Computed values

## the gas-phase reaction SiMe3(NH2) → SiMe3 + NH2
a collision-limit estimate on ωB97M(2)//PBE0-D3(BJ) results
remark: not checked against measurements
log10 of an upper bound on the high-pressure rate constant in s⁻¹ at 200 °C: -32.6
log10 of an upper bound on the high-pressure rate constant in s⁻¹ at 300 °C: -23.8
log10 of an upper bound on the high-pressure rate constant in s⁻¹ at 400 °C: -17.6

## a-SiO2 (4.1 OH/nm²), reaction O-H* + SiMe2(NMe2)2 → O-SiMe2(NMe2)* + HNMe2 (SiMe2(NMe2)2 = bis(dimethylamino)dimethylsilane), cell footprint 1.45 nm², gas pressure set to 10 Pa
transition-state theory on HSE06-D3(BJ)//r2SCAN+rVV10 results
remark: r2SCAN+rVV10 missed its lab check on sticking probabilities; one patch of a glass that a learned potential made; the slab has a lower form
Arrhenius Ea of the reaction from the adsorbed state at 250 °C: 0.70 eV
decadic logarithm of the rate coefficient in s⁻¹ for reaction out of the adsorbed state at 250 °C: 4.6
base-10 logarithm of the reverse rate coefficient in s⁻¹ at 250 °C: 0.2
log10 γ (γ = reaction probability per collision) at 250 °C: -4.0

## the reaction N(CH3)2* + NH3* → HN(CH3)2* + NH2* on Hf/N-terminated HfN(100)
r2SCAN+rVV10//rev-vdW-DF2 results
remark: the same calculation in rev-vdW-DF2 missed its lab check; the program warned about an electronic state; a lower minimum lies just before the saddle; the top lies below the separated reactants or products
E_act vs. separately adsorbed reactants: -0.14 eV

## Ga2O3 in the amorphous phase, O atom (bonded to 3 Ga; 2.68 Å from the defect) at interstitial H (charge +1; as a hydroxyl; nearest metals Ga at 2.4 Å, Ga at 2.5 Å, Ga at 2.7 Å, Ga at 3.1 Å and Ga at 3.3 Å)
r2SCAN results
remark: not checked against measurements; a learned potential made the glass; includes a lasting rearrangement of the glass; without the cell's charged background, about 0.2 eV higher per unit of positive charge; with the core hole its sign may differ
initial-state oxygen 1s core-electron binding energy minus its mean value in the film without defects: -0.24 eV
initial-state O 1s core-level binding energy shift relative to the same atom in the defect-free structure: -0.11 eV